When an O atom (bonded to 1 In and 2 Ga at 1.87 to 2.23 Å) in a-InGaZnO4 model prepared by cooling at 3 K/ps (defect-free, quenched sample 7) is calculated with HSE06 on r²SCAN geometries (remark: such values missed their lab check; a learned potential made the glass), the NQCC C_Q for ¹⁷O is 6.46 MHz.